Computed values

bixbyite In2O3 (space group Ia-3), Os on In's site, charge +1, spin 1, on the In site with 6 O at a mean 2.18 Å, about Ci symmetry, nucleus: In with 6 O at 2.13 to 2.24 Å, 3.36 Å from the atom with the most spin, mean of 2 alike / HSE06 (remark: rough, as it's sensitive to the k-mesh; the isotropic part lacks core polarization) / A(¹¹⁵In) principal value (smallest in magnitude) -4.30 MHz / ¹¹⁵In A-tensor principal component (middle in magnitude) -6.07 MHz / largest-magnitude principal value of the ¹¹⁵In hyperfine tensor -6.48 MHz
Zr (zirconium) (space group #194), Be solute / optB86b-vdW on r2SCAN geometries (remark: the same calculation in r2SCAN missed its lab check on differences between solutes) / Q_vac (equilibrium, from the most stable site) 3.09 eV
isolated Ta adatom on strained Al(111) (in-plane εxx = εyy = −3%) / r2SCAN+rVV10 (remark: not checked against measurements; the adatom is metastable, as it's lower once it enters or rearranges the surface) / lowest-barrier direction's hop activation energy 0.641 eV
gaseous SnF4(OMe2), name: (dimethyl ether)tetrafluorotin / binary-encounter-Bethe (BEB) theory on G0W0 levels//ωB97X-D3(BJ) (remark: this method missed its lab check) / peak total electron-impact ionisation cross-section 14.8 Å²
the aqueous cleavage of the Si-C bond of SiF3-C2H5 (a cluster model of a low-k film, as made or after a plasma) by HF, 3 further explicit waters, etchant at 1 mol/L, associative path / r2SCAN-D4/SMD//B3LYP-D4 (remark: this method missed its lab check) / Gibbs free energy of the reactant complex relative to the separated reactants at 25 °C 29.1 kJ mol⁻¹ / ΔG‡(TS1) vs. separated reactants (Si–F formation + H transfer, 25 °C) 35.8 kJ mol⁻¹ / Gibbs free energy change for forming the intermediate adduct from the separated reactants at 25 °C 23.2 kJ mol⁻¹ / Gibbs energy of the second transition state relative to the separated reactants (Si-O forms, Si-C breaks and 2 H transfers, 25 °C) 118.7 kJ/mol / ΔG(separated reactants → product complex) at 25 °C -81.3 kJ mol⁻¹
the reaction Mo((CH3)3CN)2(N(CH3)2)2* → Mo((CH3)3CN)2(N(CH3)2)* + N(CH3)2* on Si-terminated tetragonal MoSi2(112) precovered with 1.8 (CH3)3CN per nm², 1.65 nm² cell / optB88-vdW//rev-vdW-DF2 (remark: the same calculation in rev-vdW-DF2 missed its lab check on clean surfaces' barriers; the barrier may be far too high, as the path may not begin at the reactant's lowest pose; the surface itself rearranges; the layer rearranges into a higher form than its reference, and a lower one may exist) / apparent activation energy relative to the gas-phase reactant -0.86 eV
Si(110) with adsorbed H covering the rest of the surface, band of the symmetric C-H stretch of CH3 bonded to Si (one mode per cell) at the reacting site after the step SiH3CH3(g) → SiH2CH3* + H* (at two bonded surface atoms (bare Ge and bare Ge)), cell covering 1.3 square nanometres / PBEsol (remark: the product may have lower forms) / band position (harmonic approximation) 2952 cm⁻¹
hydroxylated α-Al2O3(0001), with 15.3 bridging OH per nm², Nb atom (bonded to 5 Cl, and to O of the surface) of intact adsorbed NbCl5, coverage 0.73 per nm² / r2SCAN ΔSCF on r2SCAN+rVV10 geometries (remark: not checked against measurements; a bond of the surface opens; less sure, as electrons probably drifted into a level that the hole pulls down; less sure for a transition metal in a compound) / Nb 3d5/2 BE shift from Nb with 5 bonded Cl neighbors in NbCl5 vapor -2.59 eV / screening term in ΔEB(Nb 3d5/2) relative to Nb bound to 5 Cl in NbCl5(g) -1.26 eV
layered hexagonal GaN doped with 33.3 cat% Lu, held flat, Ga32Lu16N48 SQS supercell, one configuration, coherent with wurtzite (0001) at +1% biaxial strain / r²SCAN (remark: not checked against measurements) / unit-cell edge length a 3.399 Å / lattice constant c 4.967 Å
aniline adsorbed on α-cristobalite SiO2(101) with 4.9 Si-H per nm², coverage 0.61 × 10¹⁴ cm⁻², molecular state / r2SCAN+rVV10 (remark: not checked against measurements) / Ead (negative values indicate attraction to the surface) -0.45 eV
N absorbed interstitially just under the Si-terminated (112) surface of WSi2 (tetragonal), N coverage 9.7 atoms/nm² (8 per cell), most weakly bound atom at its most stable site 2.15–4.3 Å below the surface, the rest staying adsorbed / rev-vdW-DF2 (remark: the layer reconstructs the surface, and other reconstructions may be lower) / maximum displacement d_max of any host atom in response to all N in the supercell 1.74 Å / energy cost of the host-lattice distortion caused by all N atoms in the cell together 7.14 eV
pristine In0.5Ga0.5As(110), etch step HF(g) → F (on 1 Ga) + H (on 1 As) (HF splitting its H-F bond, starting over Ga and As), computational cell spanning 1.46 nm² in the surface plane / HSE06-D3(BJ)//r2SCAN+rVV10 (remark: not checked against measurements; the alloy is an ordered stand-in) / E_act (adsorbed reactants → TS) 0.40 eV / transition state energy ETS referenced to the free reactants -0.11 eV / back-reaction barrier 0.47 eV
aqueous cleavage of the Si-O bond of Si(OH)-O at a corner of the cube Si8O12, whose other corners bear H (a cluster model of SiO2) by acid hydrolysis with H3O⁺, 3 additional explicit water molecules, 1 M etchant, associative mechanism / r2SCAN-D4/SMD//B3LYP-D4 (remark: this method missed its lab check; probably too high, as the hydronium must stay beside the bond) / Gibbs free energy barrier at 25 °C (largest rise from the reactants or any preceding minimum) 99.1 kJ mol⁻¹ / log10 of the reaction rate per bond in 1/s from the Eyring equation at 25 °C with 1 M etchant -4.6
Ge(111), with one H on each top Ge atom, etch step (*Ge)GeHCl2 + HF(g) + H2O(g) → *GeH + GeHCl2F(g) + H2O(g) (HF breaking the last Ge-Ge back bond, with H2O as the proton's relay), 1.25 nm² cell / HSE06-D3(BJ)//r2SCAN+rVV10 (remark: its k-points omit Γ, so the gap may be too wide) / computed initial thin-slab band gap including surface states 1.82 eV / energy of the highest occupied state of the initial slab, referenced to vacuum -5.32 eV / lowest unoccupied level of the slab relative to the vacuum level before reaction -3.50 eV / computed thin-slab band gap including surface states after the reaction step and removal of any gaseous product 1.82 eV / slab HOMO energy vs. vacuum after reaction, with any gas-phase product removed -4.86 eV / lowest unoccupied energy level of the slab relative to vacuum after the reaction step and removal of any gaseous product -3.04 eV
clean InAs(110) surface, etch step (*As)2(*AsCl)InCl → the surface without it + InCl(g) (InCl leaving; once the site has reacted with 1 Cl2), simulation cell with a 1.57 nm² cross-section parallel to the surface / r2SCAN+rVV10 (remark: not checked against measurements; other bonds change too) / E_rxn to the isolated products 2.52 eV / desorption energy (E_des) of the gas-phase product 1.03 eV
a-InGaZnO (In:Ga:Zn = 3:2:1), O atom (bonded to 1 In, 2 Ga and 1 Zn at 1.86 to 2.32 Å), defect-free, melt-quenched sample 5 / LAK on r2SCAN geometries (remark: such values missed their lab check; a learned potential made the glass) / C_Q(¹⁷O) -3.10 MHz
clean InP(110) surface, surface In atom (bonded to 3 P, and to As of the adsorbate; 0.5 Å below the adsorbate-free surface's top heavy atom) beside intact adsorbed AsH3, at a coverage of 0.68/nm² / r2SCAN ΔSCF on r2SCAN+rVV10 geometries (remark: its lab check passed, but had no case like this; its calibration, in a metal, may not carry over) / In 3d5/2 BE (vs. E_vac of the adsorbate-free surface, one-point calibration to experiment) 449.36 eV
aqueous cleavage of the Sn-O bond of Sn(OH)3-OIn(OH)2(H2O) (a cluster model of an oxide of In, Ga, Zn or Sn, such as IGZO or ITO) by oxalic acid, 3 additional explicit water molecules, 1 M etchant, pathway in which the metal first binds the incoming group / ωB97M-V/SMD//B3LYP-D4 (remark: this method missed its lab check; includes the metal's uptake of water; the metal may hold too few waters; forms with a further bridge, which can be much lower, were left out) / ΔE_elec of the reactant complex vs. separated reactants -124.6 kJ mol⁻¹ / relative electronic energy of TS1 (Sn–O bond forming, separated reactants = 0) -120.1 kJ mol⁻¹ / Eel(intermediate) − Eel(separated reactants) with the bond intact and a new non-H2O ligand on the metal -198.9 kJ mol⁻¹ / ΔE(TS2, Sn–O cleavage + H transfer) vs. separated reactants -105.0 kJ mol⁻¹ / electronic energy of the exit-channel complex relative to the separated-reactant asymptote -172.6 kJ mol⁻¹
beta-Si3N4 (space group P63/m), Al on Si's site next to Ti on Si's site, charge 0, spin 1/2, about C1 symmetry, nucleus: N with 3 Si at 1.74 to 1.76 Å, 2.86 Å from the atom with the most spin / r2SCAN on HSE06 geometries / quadrupolar coupling constant CQ for nitrogen-14 -1.39 MHz / Voronoi atomic spin population ρ 0.100 electrons
hydroxylated monoclinic HfO2(-111), with 2.3 terminal OH and 2.3 bridging OH per nm², reaction O-H* + V(NMe2)4 → O-V(NMe2)3* + HNMe2 (first ligand exchange), 1.31 nm² cell / r2SCAN+rVV10 (remark: not checked against measurements) / adsorption energy before reaction (negative if bound) -1.48 eV / energy change on going from the separated reactants to the separated products -1.49 eV / E(separated products, best site found) − E(separated reactants) -2.66 eV / E(adsorbed products) − E(separated reactants), before desorption -2.14 eV / E_des of the gaseous product 0.65 eV
elementary step Si3H8* → SiH3SiHSiH3* + H* on CoSi(100) (Co/Si termination) precovered with 1.9 cyclopentadienyl (Cp) per nm², 1.56 nm² of surface per periodic cell / rev-vdW-DF2 (remark: not checked against measurements; an adsorbate has partly split; an adsorbed state may be short-lived; it may split as it lands) / surface reaction energy ΔE, each adsorbate in its own cell -0.48 eV
a bilayer of ZrSSe (Se-Zr-S from the bottom) on ZrSe2 in AbC CaB stacking, sites lettered from the bottom, anions in capitals, strained to a common lattice / optB86b-vdW (remark: not checked against measurements) / potential step ΔV (upper minus lower vacuum) 63.4 mV
adsorbate-free Ir(111), band of the skeletal bend at CH bonded to two C and Ir (mixed with the symmetric Ir-C stretch of CH bonded to two C and Ir; the 4th highest in wavenumber of 4 such; 2 modes per cell) at the reacting site after the step RuCp2 → Ru(C5H5)* + C5H5*, cell covering 1.0 square nanometres / r2SCAN+rVV10 (remark: the product may have lower forms) / relative contribution of the named vibration to the band 50 %
the reaction cyclo[CH(CH3)CH2N(CH3)2SiO]* → SiOCH(CH2N(CH3)2)(CH3)* on Ni(111) / harmonic transition-state theory on r2SCAN+rVV10//rev-vdW-DF2 (remark: the same calculation in rev-vdW-DF2 missed its lab check on barriers; the surface itself rearranges; further bonds break past the saddle) / log10(k1/s⁻¹), forward step, T = 200 °C -14.3 / log10(k1/s⁻¹), forward step, T = 300 °C -9.6 / log10(k1/s⁻¹), forward step, T = 400 °C -6.3 / log10(k_−1/s⁻¹), reverse step, T = 300 °C -8.4
rutile germanium(IV) oxide, As–As defect pair (As_Ge–As_Ge), charge +1, spin 1/2, about C2v symmetry, nucleus: O with 2 As at 1.81 to 2.01 Å and 1 Ge at 1.95 Å, 2.01 Å from the atom with the most spin, mean of 2 alike / r2SCAN on HSE06 geometries (remark: this charge is never the stable one; in a test radical the isotropic part was over 25% off the all-electron value) / ¹⁷O isotropic hyperfine coupling constant -120 MHz / A_dip(¹⁷O) (A∥ = A_iso + 2A_dip) -13.3 MHz
clean TiN(100) surface, surface Ti atom (bonded to 5 N and H; 0.1 Å below the adsorbate-free surface's top heavy atom; one of 3 alike) beside the adsorbed product of the step SiH3(NSi2H6) → SiH3* + NSi2H6*, at a coverage of 0.86/nm² / r2SCAN ΔSCF on r2SCAN+rVV10 geometries (remark: its lab check passed, but had no case like this; the program warned about the relaxation's electronic state; the product may have lower forms) / Ti 2p3/2 core-level shift with respect to the substrate line 0.04 eV / initial-state contribution to the Ti 2p3/2 core-level shift relative to the substrate peak 0.07 eV / Ti 2p3/2 core-level shift from the substrate line (final-state part only) -0.03 eV
Si(110) surface with its remaining dangling bonds terminated by H, reaction CH3* + H* → CH4(g) (recombinative desorption) at two top atoms that face each other across a trough (Ge-CH3 and Ge-H), cell cross-section 1.25 nm² parallel to the surface / RPBE//r2SCAN+rVV10 (remark: r2SCAN+rVV10 missed its lab check on barriers; a state with two lone dangling bonds may have a lower, spin-polarized form) / activation barrier relative to the start of the reaction pathway 2.21 eV / reverse barrier from the adsorbed products 1.36 eV
Ru(10-10) slab with a single H-for-Ru substitution at 3.0 Å depth, H at the vacancy edge, cost of creating the vacancy included / rev-vdW-DF2 (remark: this method missed its lab check on pure metals) / energy to substitute H for Ru, with H from ½ H2(g) and Ru returned to Ru(s) 2.55 eV / segregation energy relative to the equivalent site 4.6 Å below the surface (negative if this site is favored) -0.01 eV
H_i point defect near the interface of a-HfO2 on a-Al2O3, site in a-Al2O3 at 1.1 Å from interface no. 1, bound to 1 O in the +1 state and to 1 Al plus 1 Hf in the -1 state / HSE06 (remark: one site in one model; one charge is only metastable; its depth differs with its charge; this method missed its lab check) / ε(+1/0) − E_VBM, a-HfO2 5.54 eV / thermodynamic transition level (+1/0), energy below the conduction band minimum of amorphous HfO2 0.02 eV / ε(+1/0) − E_VBM, a-Al2O3 5.65 eV / thermodynamic transition level (+1/0), energy below the conduction band minimum of amorphous Al2O3 -0.21 eV
H2 on C6H6/Mo(321) at a precoverage of 1.8 C6H6/nm², 1.67 nm² of surface per periodic cell / r2SCAN+rVV10//rev-vdW-DF2 (remark: the same calculation in rev-vdW-DF2 missed its lab check on clean surfaces; it may split as it lands) / adsorption energy, with more negative values meaning stronger binding -0.41 eV
gaseous SiClI2CH3 / ωB97X-D3(BJ) / permanent dipole moment 1.77 D
beta-gallium sesquioxide, Ga-site Be, charge 0, spin 1/2, on the Ga site with 4 O at a mean 1.84 Å, about Cs symmetry, nucleus: Ga with 4 O at 1.83 to 1.88 Å, 4.38 Å from the atom with the most spin / PBEsol on HSE06 geometries (remark: the isotropic part lacks core polarization) / ⁶⁹Ga isotropic hyperfine coupling -3.78 MHz / Ga-69 dipolar hyperfine constant A_dip (A∥ = A_iso + 2A_dip) 0.18 MHz